Simulation summary

Co<sub>2</sub>MnGa(100) [Fm-3m] deposited on GaAs(100) [F-43m], fit 2 | r2SCAN+rVV10 | smallest cross-interface atomic separation 2.33 angstrom | dipole-induced potential shift at the interface -1.25 eV
Pbcn V2C(111) on F-43m HoAuSn(100) | r2SCAN+rVV10 | smallest cross-interface atomic separation 2.13 angstrom | dipole-induced potential shift at the interface -0.123 eV
Ti<sub>3</sub>Al(10-10) [P6<sub>3</sub>/mmc] deposited on GeTe(100) [Fm-3m], fit 2 | r2SCAN+rVV10 | smallest cross-interface atomic separation 2.52 angstrom | dipole-induced potential shift at the interface -0.440 eV
Pd<sub>16</sub>S<sub>7</sub>(110) [I-43m] deposited on SnSe(010) [Cmcm] | r2SCAN+rVV10 | smallest cross-interface atomic separation 2.45 angstrom | dipole-induced potential shift at the interface 0.969 eV
Al(100) [Fm-3m] deposited on AgGaS<sub>2</sub>(110) [I-42d], fit 4 | r2SCAN+rVV10 | smallest cross-interface atomic separation 2.32 angstrom | dipole-induced potential shift at the interface -0.541 eV
Ti<sub>5</sub>Si<sub>3</sub>(10-10) [P6<sub>3</sub>/mcm] deposited on Ba<sub>3</sub>MgNb<sub>2</sub>O<sub>9</sub>(11-20) [P-3m1] | r2SCAN+rVV10 | smallest cross-interface atomic separation 1.92 angstrom | dipole-induced potential shift at the interface 1.04 eV
NbAs(001) [I4<sub>1</sub>md] deposited on Pd<sub>7</sub>Se<sub>4</sub>(010) [P2<sub>1</sub>2<sub>1</sub>2] | r2SCAN+rVV10 | smallest cross-interface atomic separation 2.50 angstrom
P4/mmm TiAl(110) on I41/amd ZrSiO4(100) | r2SCAN+rVV10 | smallest cross-interface atomic separation 1.85 angstrom | dipole-induced potential shift at the interface 0.173 eV